compound, space group, theory, result
rhombohedral Rb2ZnGeCl6, "R-3, rhombohedral", hybrid DFT (HSE06), theoretical smallest valence-to-conduction band separation at the same k-point 3.61 eV; theoretical SOC-corrected band gap 2.72 eV
monoclinic Ba4BiAsI2, "P2/m, monoclinic", r2SCAN+rVV10, average electron effective mass 0.43 m0
trigonal ScZr3Sn2C2, "P3m1, trigonal", DFT (r2SCAN), Sc-site V_zz 1.51 ×10²¹ V/m²; EFG asymmetry parameter η at the Sc site 0.00; unsigned quadrupole coupling constant (QCC) of Sc 8.04 MHz; highest nuclear quadrupole resonance frequency of scandium 1.72 MHz
hexagonal FrCr3Se3, "P63/m, hexagonal", DFT (r2SCAN), heat of formation -0.86 eV/atom
tetragonal NiIrSb, "P4/nmm, tetragonal", DFT (r2SCAN), density of states at the Fermi level 0.12 per eV per atom
monoclinic BaNbO2(AsO4), "P21/c, monoclinic", r2SCAN shifted to the HSE06 gap, refractive index n for 589 nm light polarised at 24° to the c axis 1.83; principal refractive index at 589 nm (26° from a) 1.89; b-axis refractive index at 589 nm 1.92
monoclinic Ag4ZnIn, "C2/m, monoclinic", DFT (r2SCAN), Ag–Zn nearest-neighbor distance 2.66 angstrom; Ag–In nearest-neighbor distance 2.83 angstrom
Rb5Nb2S4Br9, Immm, r2SCAN+rVV10, average Rb Bader charge 0.85 e; average Nb Bader charge 1.79 e; average S Bader charge -0.41 e; average Br Bader charge -0.69 e
monoclinic BaAgMgF6, "C2/m, monoclinic", DFT (r2SCAN), density-of-states mass of conduction electrons 19 m0; effective conduction band density of states (300 K) 2.1e+21 cm⁻³; energy of the next same-spin conduction band above the lowest conduction band 3.87 eV; hole effective mass 12 m0; valence-band density-of-states effective mass 11 m0; effective density of states for holes at T = 300 K 9.1e+20 cm⁻³
TaPd3Pt4, I4/mmm, DFT (r2SCAN), modulus of rigidity 87.5 GPa; modulus of elasticity 233 GPa; Poisson's ratio 0.33; density ρ 17.4 g/cm3; bulk modulus 234 GPa; universal elastic anisotropy index 0.34
rhombohedral GdPaO4, "R-3m, rhombohedral", DFT (r2SCAN), average Gd Bader charge 2.20 e; average Pa Bader charge 2.98 e; average O Bader charge -1.30 e
Ba2Cd(OH)6, P21/c, DFT (r2SCAN), occupation n_5p per Ba atom 5.9; occupied Ba 5p band center relative to the valence band maximum -10.42 eV; occupation n_4d per Cd atom 9.9; occupied Cd 4d band center relative to the valence band maximum -6.03 eV; occupation n_2p per O atom 5.2; occupied O 2p band center relative to the valence band maximum -2.23 eV